Calculated properties

r²SCAN gives glassy S-Te-Ge-Ag (26 at.% Te, 23 at.% Ge and 21 at.% Ag, balance S) (remark: a learned potential made the glass) a static dielectric constant ε0 of 16.7.

r²SCAN gives glassy magnesium boron silicon oxide (B/(Mg+B+Si) = 0.31, Si/(Mg+B+Si) = 0.31) (remark: a learned potential made the glass) a static dielectric constant ε0 of 6.05.

r²SCAN gives glassy titanium zinc oxide (Ti0.9Zn0.1O1.9) (remark: a learned potential made the glass) a static dielectric constant ε0 of 30.1.

r2SCAN with HSE06's shift predicts that glassy boron lithium silicon phosphorus oxide (Li/(B+Li+Si+P) = 0.3, Si/(B+Li+Si+P) = 0.26, P/(B+Li+Si+P) = 0.05) (remark: a learned potential made the glass) has a computed Tauc-plot optical bandgap of 7.36 eV and a refractive index n at λ = 633 nm of 1.512.

a learned potential gives glassy S-Sb-Ge (24 at.% Sb and 11.5 at.% Ge, balance S) a mass per unit volume of 3.439 g cm⁻³ and a total atom concentration of 35.56 atoms/nm³.

r²SCAN predicts that amorphous Ta63Al25W7Zr5 oxide (remark: a learned potential made the glass) has a static dielectric constant ε0 of 16.2.

r2SCAN+rVV10 gives glassy SiZrBON (21.7 at.% Si, 8.9 at.% Zr, 8.1 at.% B, 36.7 at.% O and 24.5 at.% N) (remark: a learned potential made the glass) a density (d) of 3.255 g cm⁻³, an elastic modulus of 113 GPa, a mean cation coordination number of 4.15, an average bond length of 1.783 Å and a formation energy per atom (E_form) of -2.20 eV atom⁻¹.

r2SCAN+rVV10 predicts that glassy SiC3.545 (mass density 2.714 g cm⁻³) (remark: a learned potential made the glass) has an elastic modulus of 290 GPa, an average bond length of 1.694 Å, a formation energy per atom (E_form) of 0.549 eV atom⁻¹ and a p of 0.20 GPa.